DFT results

| crystal | case | method | remark | ⁶⁷Zn quadrupolar coupling constant C_Q [MHz] |
|---|---|---|---|---|
| amorphous indium gallium zinc oxide with an atomic ratio of In:Ga:Zn = 2:1:3 | Zn atom (bonded to 5 O; 2.58 Å from the defect) at interstitial H (charge -1; as a hydroxyl; nearest metals In at 2.3 Å, In at 2.5 Å, Zn at 2.5 Å, Zn at 2.6 Å and Zn at 2.7 Å) | LAK on r2SCAN geometries | such values missed their lab check; a learned potential made the glass; metals trap two of the electrons, and in HSE06 such forms are almost never as stable as charge +1; the sign means little, as η is near 1 | 22.1 |
| amorphous indium gallium zinc oxide with an atomic ratio of In:Ga:Zn = 5:1:3 | Zn atom (bonded to 5 O; 2.53 Å from the defect) at interstitial H (charge -1; as H on metal; nearest metals In at 1.8 Å, In at 2.0 Å, Zn at 2.5 Å, Zn at 2.7 Å and In at 2.9 Å) | HSE06 on r2SCAN geometries | such values missed their lab check; a learned potential made the glass; usually not the lowest form at this charge | -13.1 |
| amorphous Ga-Zn oxide (Ga:Zn = 1:1) | Zn atom (bonded to 4 O; 2.42 Å from the defect) at interstitial H (charge +1; as a hydroxyl; nearest metals Zn at 2.2 Å, Ga at 2.3 Å, Zn at 2.4 Å, Zn at 2.6 Å and Ga at 2.6 Å) | LAK on r2SCAN geometries | such values missed their lab check; a learned potential made the glass | 17.9 |
| indium zinc oxide (amorphous, 1 In per 5 Zn) | Zn atom (bonded to 4 O; 3.50 Å from the defect) at an O vacancy (charge +2; the missing O was bonded to 2 In and 2 Zn; nearest metals In at 2.2 Å, Zn at 2.2 Å, In at 2.4 Å, Zn at 2.5 Å and Zn at 3.2 Å) | HSE06 on r2SCAN geometries | such values missed their lab check; a learned potential made the glass; the structure isn't a minimum in HSE06 | 33.8 |